Simulation summary

With r2SCAN, we obtain for an O atom (bonded to 4 Zn; 3.07 Å from the defect) at interstitial H (charge -1; as H on metal; nearest metals Zn at 1.7 Å, Zn at 1.8 Å, Zn at 2.6 Å, Zn at 3.3 Å and Zn at 3.3 Å) in amorphous Ga-Zn oxide (Ga:Zn = 1:5) (remark: such values missed their lab check; a learned potential made the glass; usually not the lowest form at this charge) an oxygen-17 quadrupolar coupling C_Q of 2.74 MHz and a ηQ of 0.64.
Calculations on an O atom (bonded to 2 In and 1 Ga; 2.76 Å from the defect) at interstitial H (charge -1; as H on metal; nearest metals In at 1.9 Å, In at 2.0 Å, In at 2.8 Å, In at 3.1 Å and In at 3.4 Å) in amorphous In-Ga-Zn oxide (In:Ga:Zn = 2:2:1) with r2SCAN (remark: such values missed their lab check; a learned potential made the glass; usually not the lowest form at this charge) yield an oxygen-17 quadrupolar coupling C_Q of 5.29 MHz and a ηQ of 0.67.
Calculations on an O atom (bonded to 1 In, 1 Ga and 1 Zn; 3.36 Å from the defect) at interstitial H (charge -1; as a hydroxyl; nearest metals In at 2.5 Å, In at 2.6 Å, In at 2.6 Å, Ga at 2.9 Å and In at 3.0 Å) in amorphous In-Ga-Zn-O (In:Ga:Zn = 1:2:1) with r2SCAN (remark: such values missed their lab check; a learned potential made the glass; it may ionize in a larger cell; metals trap two of the electrons, and in HSE06 such forms are almost never as stable as charge +1; includes a lasting rearrangement of the glass) yield an oxygen-17 quadrupolar coupling C_Q of 6.05 MHz and a ηQ of 0.13.
Calculations on an O atom (bonded to 2 Ga and 1 Zn; 2.82 Å from the defect) at an O vacancy (charge 0; the missing O was bonded to 1 In and 2 Zn; nearest metals In at 2.0 Å, Zn at 2.2 Å, Zn at 2.6 Å, Ga at 3.1 Å and Ga at 3.3 Å) in amorphous InGaZnO4 of low density (4.75 g/cm³) with HSE06 on r²SCAN geometries (remark: such values missed their lab check; a learned potential made the glass; includes a lasting rearrangement of the glass) yield an oxygen-17 quadrupolar coupling C_Q of 4.56 MHz.
Calculations on an O atom (bonded to 1 In and 3 Ga; 2.82 Å from the defect) at interstitial H (charge -1; as H on metal; nearest metals Ga at 1.6 Å, Ga at 2.2 Å, Ga at 3.2 Å, Ga at 3.3 Å and In at 3.4 Å) in amorphous In-Ga-Zn-O (In:Ga:Zn = 1:4:1) with LAK on r²SCAN geometries (remark: such values missed their lab check; a learned potential made the glass; usually not the lowest form at this charge; includes a lasting rearrangement of the glass) yield an oxygen-17 quadrupolar coupling C_Q of 3.64 MHz.
With HSE06 on r²SCAN geometries, we obtain for an O atom (bonded to 1 In, 1 Ga and 2 Zn; to 2 In and 2 Zn without the defect; 2.74 Å from the defect) at an O vacancy holding one H (charge +1; as H on metal; the missing O was bonded to 1 In and 2 Zn; nearest metals Zn at 2.0 Å, Zn at 2.2 Å, In at 2.5 Å, Zn at 3.0 Å and In at 3.1 Å) in amorphous In-Ga-Zn oxide (In:Ga:Zn = 2:1:3) (remark: such values missed their lab check; a learned potential made the glass) an oxygen-17 quadrupolar coupling C_Q of -2.48 MHz.
Calculations on an O atom (bonded to 1 In and 3 Zn at 1.95 to 2.22 Å) in amorphous oxide of In and Zn in the atomic ratio 1:3 (no defects, quench #1) with LAK on r²SCAN geometries (remark: such values missed their lab check; a learned potential made the glass) yield an oxygen-17 quadrupolar coupling C_Q of 1.78 MHz.
With HSE06 on r²SCAN geometries, we obtain for an O atom (bonded to 1 In and 2 Ga; 3.75 Å from the defect) at an O vacancy holding one H (charge +1; as H on metal; the missing O was bonded to 2 In and 1 Zn; nearest metals In at 1.8 Å, Zn at 1.9 Å, In at 2.1 Å, In at 3.3 Å and Zn at 3.4 Å) in amorphous In-Ga-Zn-O (In:Ga:Zn = 3:1:1) (remark: such values missed their lab check; a learned potential made the glass; includes a lasting rearrangement of the glass) an oxygen-17 quadrupolar coupling C_Q of 3.23 MHz.
Calculations on an O atom (bonded to 2 In and 2 Zn; to 2 In, 1 Ga and 1 Zn without the defect; 2.95 Å from the defect) at an O vacancy (charge +2; the missing O was bonded to 3 In and 1 Zn; nearest metals In at 2.4 Å, In at 2.6 Å, Zn at 2.6 Å, In at 2.7 Å and In at 3.3 Å) in amorphous In-Ga-Zn oxide (In:Ga:Zn = 4:1:1) with LAK on r²SCAN geometries (remark: such values missed their lab check; a learned potential made the glass) yield an oxygen-17 quadrupolar coupling C_Q of 3.38 MHz.
With r2SCAN, we obtain for an O atom (bonded to 1 In and 2 Ga; to 1 In and 3 Ga without the defect; 1.79 Å from the defect) at an O vacancy (charge +2; the missing O was bonded to 2 In and 1 Ga; nearest metals Ga at 2.4 Å, In at 2.6 Å, Ga at 3.2 Å, In at 3.3 Å and Zn at 3.4 Å) in amorphous In-Ga-Zn-O (In:Ga:Zn = 3:1:2) (remark: such values missed their lab check; a learned potential made the glass) an oxygen-17 quadrupolar coupling C_Q of 4.14 MHz and a ηQ of 0.84.
Calculations on an O atom (bonded to 1 In, 1 Ga and 1 Zn; 2.63 Å from the defect) at an O vacancy holding one H (charge +1; as H on metal; the missing O was bonded to 3 In; nearest metals In at 2.0 Å, In at 2.2 Å, In at 2.2 Å, Ga at 3.0 Å and Zn at 3.1 Å) in amorphous In-Ga-Zn-O (In:Ga:Zn = 4:2:3) with HSE06 on r²SCAN geometries (remark: such values missed their lab check; a learned potential made the glass; the sign means little, as η is near 1) yield an oxygen-17 quadrupolar coupling C_Q of -5.63 MHz.
With HSE06 on r²SCAN geometries, we obtain for an O atom (bonded to 3 In; 2.51 Å from the defect) (the lower in coupling of 2 such) at an O vacancy holding two H (charge 0; as two H on metals; the missing O was bonded to 3 In; nearest metals In at 1.7 Å, In at 2.3 Å, In at 2.3 Å, In at 3.1 Å and In at 3.6 Å) in amorphous In-Ga-Zn oxide (In:Ga:Zn = 10:1:1) (remark: such values missed their lab check; a learned potential made the glass) an oxygen-17 quadrupolar coupling C_Q of 4.36 MHz.
Calculations on an O atom (bonded to 1 In, 1 Ga and 1 Zn; 3.10 Å from the defect) at an O vacancy holding one H (charge -1; as H on metal; the missing O was bonded to 3 In and 1 Zn; nearest metals Zn at 1.9 Å, In at 2.2 Å, In at 2.2 Å, In at 2.8 Å and Zn at 3.5 Å) in amorphous In-Ga-Zn-O (In:Ga:Zn = 2:1:1) with LAK on r²SCAN geometries (remark: such values missed their lab check; a learned potential made the glass; it may ionize in a larger cell; metals trap two of the electrons, and in HSE06 such forms are almost never as stable as charge +1) yield an oxygen-17 quadrupolar coupling C_Q of 5.69 MHz.
With HSE06 on r²SCAN geometries, we obtain for an O atom (bonded to 2 In and 1 Ga; 3.94 Å from the defect) at interstitial H (charge -1; as H on metal; nearest metals In at 1.8 Å, Ga at 2.1 Å, Ga at 3.1 Å, Ga at 3.4 Å and Ga at 3.7 Å) in amorphous oxide of In and Ga in the atomic ratio 1:2 (remark: such values missed their lab check; a learned potential made the glass; usually not the lowest form at this charge) an oxygen-17 quadrupolar coupling C_Q of 5.91 MHz.
With r2SCAN, we obtain for an O atom (bonded to 1 In, 1 Ga and 2 Zn; 2.50 Å from the defect) at interstitial H (charge -1; as H on metal; nearest metals Zn at 1.8 Å, In at 1.8 Å, Zn at 3.0 Å, Ga at 3.0 Å and In at 3.0 Å) in amorphous In-Ga-Zn-O (In:Ga:Zn = 2:1:2) (remark: such values missed their lab check; a learned potential made the glass; usually not the lowest form at this charge; includes a lasting rearrangement of the glass) an oxygen-17 quadrupolar coupling C_Q of 3.17 MHz and a ηQ of 0.70.
With LAK on r²SCAN geometries, we obtain for an O atom (bonded to 1 In and 4 Zn; 3.87 Å from the defect) at an O vacancy holding one H (charge +1; as H on metal; the missing O was bonded to 3 In; nearest metals In at 2.1 Å, In at 2.2 Å, In at 2.9 Å, In at 3.5 Å and Zn at 3.6 Å) in amorphous oxide of In and Zn in the atomic ratio 1:5 (remark: such values missed their lab check; a learned potential made the glass) an oxygen-17 quadrupolar coupling C_Q of -2.45 MHz.